Simulation summary

crystal	symmetry	case	functional	remark	net spin on the atom (in its Voronoi cell) [electrons]
4H-SiC	P63mc	Sc on Si's site next to interstitial O, 4H polytype, charge +1, spin 1, on the quasi-cubic site of Si, about C1 symmetry, nucleus: Si with 1 O at 1.68 Å and 3 C at 1.84 to 1.86 Å, 2.63 Å from the atom with the most spin	DD-PBE0 on HSE06 geometries	the ground state is unsure	0.013
ferroelectric orthorhombic hafnium dioxide	-	C(O)–C(O) pair, charge +1, spin 1/2, on the O site with 4 Hf at a mean 2.18 Å and the O site with 4 Hf at a mean 2.18 Å, about C1 symmetry, nucleus: Hf with 6 O at 2.02 to 2.26 Å and 1 C at 2.43 Å, 2.43 Å from the atom with the most spin	DD-PBE0 on HSE06 geometries	the electron may be partly the host's own	0.007
HfZrO4	Pc	F on O's site next to Y on Zr's site, polar orthorhombic phase, Hf and Zr in alternate (001) planes, charge -1, spin 1/2, on the O site with 1 Hf and 2 Zr at a mean 2.11 Å, about C1 symmetry, nucleus: Zr with 6 O at 2.11 to 2.40 Å and 1 F at 2.19 Å, with the most spin	r2SCAN on HSE06 geometries	this charge is never the stable one	0.424
elemental silicon	-	Te(Si)–O(i) pair, charge +1, spin 1/2, about Cs symmetry, nucleus: Si with 3 Si at 2.32 to 2.35 Å and 1 Te at 2.68 Å, with the most spin, mean of 2 alike	PBEsol on HSE06 geometries	probably depends on the cell's size	0.092
monoclinic zirconium oxide	P2_1/c, #14	Hf(Zr)–Nb(Zr) pair, charge -1, spin 1, about C1 symmetry, nucleus: Zr with 7 O at 2.07 to 2.26 Å, 3.43 Å from the atom with the most spin	PBEsol on HSE06 geometries	-	0.021
sinoite (disilicon dinitride oxide)	-	F(O)–P(Si) pair, charge -1, spin 1/2, about C1 symmetry, nucleus: Si with 1 O at 1.62 Å, 3 N at 1.71 to 1.74 Å and 1 P at 2.49 Å, 2.49 Å from the atom with the most spin	r2SCAN on HSE06 geometries	this charge is never the stable one	0.089
zinc-blende GaAs	F-43m	Ga on As's site next to Zn on Ga's site, charge 0, spin 1/2, about Cs symmetry, nucleus: Ga with 3 As at 2.42 to 2.47 Å and 1 Ga at 2.50 Å, 2.5 Å from the atom with the most spin, mean of 2 alike	r2SCAN on HSE06 geometries	probably depends on the cell's size	0.113
hexagonal La2O3	P-3m1	Mn on La's site, charge +1, spin 3/2, about Cs symmetry, nucleus: La with 7 O at 2.37 to 2.70 Å, 3.91 Å from the atom with the most spin, mean of 2 alike	DD-PBE0 on HSE06 geometries	this charge is never the stable one	0.003